Calculated properties

r2SCAN+U gives the neutral point defect V_O in Rb₂CoTe₃O₁₂ in No. 166 a change in total cell magnetization due to one vacancy of 0.00 Bohr magnetons.
DFT (r2SCAN) gives the neutral point defect V_Zn in ZnZr₂N₃ in No. 160 a change in total cell magnetization due to one vacancy of 0.00 Bohr magnetons.
HSE06+D3 gives the neutral point defect V_Te in Cs₈PbSn₃Te₁₂ in No. 1 a change in total cell magnetization due to one vacancy of 0.00 Bohr magnetons.
r2SCAN+rVV10 gives the neutral point defect V_Cd in CdIn₄As₄Te in No. 82 a change in total cell magnetization due to one vacancy of 0.00 Bohr magnetons.
DFT (r2SCAN) gives the neutral point defect V_Ag in Ag₃Ge₂Si₃P₆ in No. 217 a change in total cell magnetization due to one vacancy of 0.00 Bohr magnetons.
DFT (r2SCAN) gives the neutral point defect V_Te in CaCrTeO₆ in No. 163 a change in total cell magnetization due to one vacancy of 2 Bohr magnetons.
DFT (r2SCAN) gives a neutral Sc vacancy in YScN2 in R-3m (remark: unsure) a change in total cell magnetization due to one vacancy of 0.00 Bohr magnetons.
DFT (r2SCAN) predicts that a neutral O vacancy in CaLaGaHfO6 in Pc has a change in total cell magnetization due to one vacancy of 0.00 Bohr magnetons.